Simulation summary

chlorine on the Al sublattice at the Σ3 (111)[1-10] symmetric tilt grain boundary in RuAl with the CsCl structure, with 6.49 solute atoms per square nanometre
functional: LAK + Landauer transport
remark: the same calculation in r2SCAN missed its lab check on pure metals' clean boundaries; the solute changed the boundary's structure; may not be converged
specific resistance added to the clean boundary's: 0.76 fΩ m²
specific resistance: 2.29 fΩ m²
mean electron reflection probability: 76.1 %
Landauer conductance per area: 0.3319 ×10¹⁵ S/m²

peracetic acid oxidation of the Ge–Ge bond of the Ge model cluster Ge(GeH3)F2–GeH3 in water, alternative to the lowest reaction path found, via single-step oxidation, 3 extra explicit waters, c(etchant) = 1 mol/L
functional: PBE0-D3(BJ)/SMD//B3LYP-D4
remark: this method missed its lab check; ωB97M-V's barriers for Ge and SiGe are far above those from measured etch rates
Gibbs energy barrier at 25 °C (largest rise from the reactants or any minimum reached first): 97.0 kJ/mol

α-cristobalite SiO2(101) with 4.9 single silanols per nm², Ru atom (in C2HO3Ru; bonded to 2 C and O, and to 2 O of the surface) of the adsorbed product of the step O-Ru(C5H5)(CO)2* + H2O → O-Ru(OH)(CO)2* + CpH (earlier: RuCpEt(CO)2 binds at O-H and loses Et as C2H6), coverage 0.61 per nm²
functional: r²SCAN+rVV10
remark: the product may have lower forms
shortest bond length Ru-C: 1.79 Å
longest bond length Ru-C: 1.83 Å
bond length Ru-O: 2.04 Å
shortest bond length Ru-O (to the surface): 2.03 Å
longest bond length Ru-O (to the surface): 2.25 Å
height above the adsorbate-free surface's top heavy atom: 0.6 Å

2×1 reconstruction of the clean Si(001) surface, reaction SiH2Cl2(g) → SiHCl2* + H* (dissociative adsorption) at neighbouring atoms of two dimers in one row (bare Ge and bare Ge), 2.36 nm² supercell
functional: HSE06-D3(BJ)//r²SCAN+rVV10
remark: not checked against measurements
adsorption energy before reaction (negative if bound): -0.60 eV

AlHCp adsorbed on Al-terminated Al3Ti(110)
functional: r²SCAN+rVV10//rev-vdW-DF2
remark: the same calculation in rev-vdW-DF2 missed its lab check
formation energy (against Al(s), CH4(g) and H2(g)): 5.29 eV

the aqueous equilibrium [Mg(H2O)6]²⁺ + C2H4NO2⁻ ⇌ [Mg(C2H4NO2)(H2O)4]⁺ + 2 H2O, ligand, in any protonation state: glycinate
functional: ωB97M-V/SMD//B3LYP-D4 with no outer waters
remark: this method missed its lab check; the method's mean absolute error on like measurements is 8.1 log units
log10 of the binding constant at 25 °C: 8.7
standard Gibbs energy of reaction at 25 °C: -49.7 kJ/mol

complexation of [PtCl3(OH)(H2O)2] by Cl⁻ in water that consumes H⁺ and yields [PtCl4(H2O)2] plus H2O
functional: PBE0-D3(BJ)/SMD//B3LYP-D4 with no outer waters and a literature proton hydration energy
remark: not checked against measurements, and ωB97M-V/SMD's mean absolute error on binding constants is 8.1 log units
log10 of the equilibrium constant at 25 °C: 12.5

reduction half-cell [SnF3(H2O)3]⁺ + 2 e⁻ ⇌ [SnF3]⁻ + 3 H2O (aqueous)
functional: ωB97M-V/C-PCM//B3LYP-D4 with no outer waters and a literature proton hydration energy
remark: the same calculation in ωB97M-V/SMD missed its lab check
standard reduction potential vs SHE: 0.75 V